First-principles data

formula  symmetry  case  method  remark  result  experiment
CdO  P42/mnm  -  GLLB-SC  -  electron effective mass m* 0.16 mₑ  CdO (Fm-3m): electron mass 0.3 m_e
V3InN4  Pm-3m  -  GGA-PBEsol  not the ground state  magnetization M 0.45 μ_B/atom  -
BaCu2O2  I41/amd  (100)-plane biaxial strain: -4.5%  GGA-PBE  -  electron effective mass m* 0.33 mₑ  -
MnZnTe2  R3m  -  GGA-PBEsol  not the ground state  density 5.345 g/cc; average nearest-neighbor distance ⟨dNN⟩ 2.651 Å; a-axis lattice constant 4.350 Å; unit cell dimension c 21.36 Å; mean Mn-site bond distance (CN = 4) 2.683 Å  -
Sm2NbVO8  I-4  -  GGA-PBEsol  -  E_form -2.93 eV atom⁻¹  -
HfSnS4  C2/c  -  PET-OMAD-S (machine-learned potential)  -  average volume per atom 23.7 Å³/atom  -
MoS3  -  sheet, -0.75% uniaxial strain along a shortest lattice vector  GGA-PBE  doubtful: the cells may differ in a second way, such as a distortion that only some of them made, so their differences needn't come from the stated change  electron affinity (EA) 5.38 eV  -
TiO2  Pbcn  lattice fixed to that of GeO2  PET-OMat-S (machine-learned potential)  -  modulus of rigidity (Hill average) 89.62 GPa; Hill Young's modulus EH 244.2 GPa; Poisson's ratio from the Hill-averaged bulk and shear moduli 0.362; longitudinal acoustic velocity (polycrystalline average) 9.472 km s⁻¹; shear sound speed (polycrystalline) 4.399 km s⁻¹; Debye temperature (elastic) 695.3 K  unstrained TiO2 (phase not stated): longitudinal speed of sound 9.26 km/s (298 K), transverse speed of sound 5.15 km/s (isotropic average); unstrained TiO2 (rutile, P42/mnm): shear modulus 115 GPa, Poisson's ratio 0.27, Debye temperature 758 K; unstrained TiO2 (tetragonal): Young's modulus 283 GPa